Calculated properties

With r²SCAN, we obtain for Ti4C2As [Cmcm, no. 63] an elastic constant (C44) of 118 GPa, an elastic constant (C55) of 140 GPa and an elastic constant (C66) of 159 GPa.
Calculations on Ga2NbTa3C2 [P3m1, no. 156] with r²SCAN yield a states at the Fermi level per eV per atom of its element (Ta 5d) of 0.63, a states at the Fermi level per eV per atom of its element (Nb 4d) of 0.71, a states at the Fermi level per eV per atom of its element (Ga 4s) of 0.005, a states at the Fermi level per eV per atom of its element (Ga 4p) of 0.13 and a states at the Fermi level per eV per atom of its element (C 2p) of 0.063.
With r2SCAN+U shifted to the HSE06 gap, we obtain for CrLi2Cl4 [C2/c, no. 15] a refractive index at 589 nm (nearly perpendicular to the ab plane) of 1.69, a refractive index at 589 nm (along b) of 1.74 and a refractive index at 589 nm (at 8° from a) of 1.74.
With r2SCAN + SOC, we obtain for CdAt2 [P-3m1, no. 164] a r2SCAN gap with the coupling of 1.06 eV.
With HSE06, we obtain for FeMnLaSrO6 [Cm, no. 8] a calculated least direct gap of 3.15 eV.
Calculations on Ba2MgAu4Sb3 [P-4m2] with r2SCAN+rVV10 yield a quadrupole coupling size (Mg) of 2.79 MHz and a highest NQR line (Mg) of 0.836 MHz.
Calculations on Sn3RhCo2 [Cmmm, no. 65] with r²SCAN yield a mean Bader charge (Co) of -0.12 e, a mean Bader charge (Rh) of -0.83 e and a mean Bader charge (Sn) of 0.36 e.
Calculations on Ir3NiGe4 [Pm, no. 6] with r²SCAN yield a resistivity times mean free path along worst axis of 55.8 ×10⁻¹⁶ Ω m².